Simulation summary

crystal  space group  system  functional  remark  separation of the neighboring tungsten atoms pulled apart most under tensile loading to 30% strain [Å]  separation of the neighboring tungsten atoms pulled apart most under tensile loading to 32.5% strain [Å]  separation of the neighboring tungsten atoms pulled apart most under tensile loading to 35% strain [Å]  separation of the neighboring tungsten atoms pulled apart most under tensile loading to 37.5% strain [Å]  separation of the neighboring tungsten atoms pulled apart most under tensile loading to 40% strain [Å]
W  Pm-3n  A15-type, [100] tensile loading, transverse and shear stresses relaxed  r²SCAN  past the first instability in r2SCAN  3.283  3.346  3.409  3.472  3.536